First-principles data

GGA-PBEsol predicts that an ordered alloy formed by replacing 1 out of every 16 Ge atoms with Ga in germanium (Fd-3m) (Ge15Ga (F-43m), uncharged cell) has an average lattice constant a (per host unit cell) of 5.675 angstrom.
rev-vdW-DF2 predicts that Rh(acac)2 → Rh(acac) + acac (all species adsorbed on Rh(100)) (acac: acetylacetonate) (remark: this method puts whole depositions too far uphill) has an energy change of the surface reaction, each species adsorbed on its own of -0.18 eV.
GGA-PBEsol predicts that the band of the umbrella of CH3 bonded to Si (2 modes per cell) at the reacting site after the step O-H* + O-SiMe2(NMe2)* → (O)2SiMe2* + HNMe2 (earlier: SiMe2(NMe2)2 binds at O-H and loses NMe2 as HNMe2) on amorphous InGaZnO4 slab bearing 6.9 OH per square nanometer of surface (supercell cross-section 1.2 nm²) (remark: not checked against measurements; one small patch, and a learned potential made the glass; the product may have lower forms) has an infrared intensity I_⊥ (per cell, field perpendicular to the surface plane) of 35 km/mol.
RPBE//r2SCAN+rVV10 predicts that the reaction Al* + NH3(g) → Al(NH3)* at a top Al atom (originally bonded to 5 F) on non-crystalline AlF3 (1.39 nm^2 surface supercell) (remark: not checked against measurements; a state may be metastable; one site of one small amorphous model) has a reaction energy of ligand uptake of -1.06 eV.
HSE predicts that Ga_Al–Zn_Al in sapphire (alumina) (charge 0, spin 1/2, about C1 symmetry, nucleus: O with 3 Al at 1.88 to 2.02 Å, with the most spin) (remark: HSE06, which gave the structure, may spread the hole too far) has a smallest-magnitude principal value of the ¹⁷O hyperfine tensor of 54.5 MHz, a ¹⁷O principal hyperfine coupling constant (middle by magnitude) of 54.7 MHz, a ¹⁷O principal hyperfine coupling constant (largest in magnitude) of -243 MHz and a core-polarization contribution to the ¹⁷O isotropic hyperfine coupling constant of 83.6 MHz.
rev-vdW-DF2 gives an ordered monolayer of the phosphonic acid C6H7O3P (R-PO(OH)2 → RPO3H* + ½ H2, R = phenyl) on bare Ta(110) (4.35 molecules per nm², 2 per cell) (remark: a ring has leant over, and binds through its carbons; a proton has passed between the heads, so the equation gives their average form) an average number of bonds formed with the substrate of 7 per molecule and a mean bonding distance between carbon in the molecule and tantalum in the surface of 2.43 angstrom.
r²SCAN predicts that an ordered alloy formed by replacing 1 out of every 16 Cu atoms with Os in copper (Fm-3m) (neutral Cu15Os cell of space group Im-3m, uniaxial tension along [110], other stress components relaxed) (remark: run without spin, though a magnetic state lies lower at the highest stress) has a length of the most stretched Cu–Cu bond at 0% tensile strain of 2.524 angstrom, a length of the most stretched Cu–Cu bond at 1% tensile strain of 2.556 angstrom, a length of the most stretched Cu–Cu bond at 2.5% tensile strain of 2.604 angstrom, a length of the most stretched Cu–Cu bond at 5% tensile strain of 2.686 angstrom, a length of the most stretched Cu–Cu bond at 6.2% tensile strain of 2.727 angstrom and a length of the most stretched Cu–Cu bond at 6.7% tensile strain of 2.741 angstrom.
r2SCAN ΔSCF on r2SCAN+rVV10 geometries gives an O atom (in C2H7NOSb; bonded to H and Sb; accepting an H bond from O) of the adsorbed product of the step O-Sb(NMe2)2* + H2O → O-Sb(NMe2)(OH)* + HNMe2 (earlier: Sb(NMe2)3 binds at O-H and loses NMe2 as HNMe2) on α-cristobalite SiO2(101) surface with 4.9 single silanol groups per nm² (adsorption density 0.61 nm⁻²) (remark: its lab check passed, but had no case like this; the product may have lower forms) an initial-state component of the O 1s binding energy shift with respect to the substrate line of 0.49 eV.
PBEsol on rescaled r2SCAN geometries gives an extra O atom in amorphous Ti47N33O20 (in one cell, at the highest saddle of the easiest endless path, with nearby atoms Ti 1.93, Ti 2.00, Ti 2.08, Ti 2.15 Å away, without zero-point energy) (remark: not checked against measurements; an unconverged hop may be higher; exchange with the host's own atoms wasn't searched, and may be easier; for H in metallic glasses such barriers are mostly above the measured ones; a learned potential made the glass) a permeation activation energy E_P per atom relative to O2 gas in its triplet state of -1.87 eV.
HSE06 ΔSCF on r2SCAN+rVV10 geometries gives a C atom (in a molecule with no bond to the surface; bonded to O and Mo; one of 6 alike) of intact adsorbed Mo(CO)6 on amorphous HfO2 with 6.7 OH per nm² (coverage 0.84 per nm²) (remark: its lab check passed, but had no case like this; one small patch, and a learned potential made the glass; less sure, as electrons probably drifted into a level that the hole pulls down) a C 1s binding energy (referenced to the vacuum level of the adsorbate-free surface, calibrated to one measured line) of 292.95 eV.
harmonic transition-state theory on r2SCAN+rVV10//rev-vdW-DF2 predicts that dissociation of adsorbed NH3 into NH2* and H* on Al-terminated Ni2Al3(10-11) (remark: the same calculation in rev-vdW-DF2 missed its lab check on barriers) has a decadic logarithm of the forward rate coefficient in s⁻¹ at 200 °C of 4.1, a decadic logarithm of the forward rate coefficient in s⁻¹ at 300 °C of 5.6, a decadic logarithm of the forward rate coefficient in s⁻¹ at 400 °C of 6.6, a log10 of the reverse rate constant in s⁻¹ at 300 °C, per site at unit coverages of -3.3 and a log10 of the reactive sticking probability at 300 °C of -0.1.
PBE0-D3(BJ)/SMD//B3LYP-D4 with no outer waters predicts that the aqueous conversion of [Mg(C6H4O2)(OH)(H2O)2]⁻ (trigonal bipyramidal, singlet, ligand bound by 2 phenolic O) to [Mg(C6H4O2)(OH)(H2O)]⁻ (tetrahedral, singlet, ligand bound by 2 phenolic O) (balanced by liquid water; ligand, in any protonation state: catecholate) (remark: not checked against measurements) has a ΔG° at 25 °C of 1.5 kJ/mol.
HSE gives Sc_Si–Sc_Si in 4H-silicon carbide (4H polytype, charge -1, spin 1/2, on the quasi-cubic site of Si and the quasi-cubic site of Si, about C1 symmetry, nucleus: Si with 4 C at 1.81 to 1.89 Å, 1.81 Å from the atom with the most spin, mean of 2 alike) (remark: the isotropic part lacks core polarization) a ²⁹Si isotropic hyperfine coupling constant of 29.4 MHz and an A_dip(²⁹Si) (A∥ = A_iso + 2A_dip) of 0.41 MHz.
HSE gives an O vacancy near the a-Al2O3/ZnO(11-20) interface (0.5 Å from interface 1 on the ZnO side, at a site with 1 Al and 3 Zn nearest neighbours) (remark: one site in one model; a metastable level; this method missed its lab check) an E(+1/0) − E_V, with E_V of amorphous Al2O3 of 1.65 eV and an E_CBM(a-Al2O3) − ε(+1/0) of 3.78 eV.
r²SCAN predicts that Be_Ga–Cl_O in β-gallium oxide (C2/m) (charge +2, at a 4-fold site of Ga and a 3-fold site of O, C1 symmetry, local vibrational mode: the 2nd highest of 2) (remark: its lab check passed, but had no case like this; the ground state's spin is unsure; may lie within the host's longitudinal optical band) has a ν_harm of 841 cm-1.
PBEsol at r2SCAN's lattice predicts that C_O–Sc_Hf in ordered Hf0.5Zr0.5O2 (Pc) (polar o-phase, alternating Hf/Zr (001) layers, q = +1, 3-coordinate O site, defect point group C1) (remark: the structure may be metastable in r2SCAN; the ground state's spin is unsure) has a minimum C-O bond distance at the defect in the 96-site cell with one k-point of 1.423 angstrom.